compound; symmetry; method; volume-normalized absorption cross section of a small nanosphere in water (400–700 nm) [μm²/μm³]; volume-normalized absorption cross section of a small nanosphere in water (700–1350 nm) [μm²/μm³]
AuSc4N3; P63/mmc; r2SCAN; 20; 10
TaNiAl; Imma; r2SCAN; 15; 4.6
LuNi5; P6/mmm; r2SCAN; 16; 4.4
MgAu7Al2; I4/mmm, No. 139; r2SCAN; 16; 1.7
MgAgAu4Zn2; R-3m, No. 166; r2SCAN; 16; 1.7
Mg2Ag2Zn15; R-3m, No. 166; r2SCAN; 7.4; 2.7
CePt4In; F-43m, No. 216; r2SCAN; 11; 4.3
ZrTe3; Cmcm, No. 63; r2SCAN+rVV10; 11; 4.6
Sc3Cu4Ge2Si2; Immm; r2SCAN; 12; 4.8
TbPt2Si2; I4/mmm, No. 139; r2SCAN; 23; 5.8
V6MnSi; Pm-3; r2SCAN; 11; 2.7
Lu2Mo2C3; C2/m, No. 12; r2SCAN; 14; 5.9
Zr4Ir; I4/m, No. 87; r2SCAN; 14; 4.2
Ca2Zn2Al; Immm; r2SCAN; 22; 4.6
LaHfPd6; P4/mmm, No. 123; r2SCAN; 8.2; 2.3
Y8P3Te4S; R-3m, No. 166; r2SCAN+rVV10; 15; 14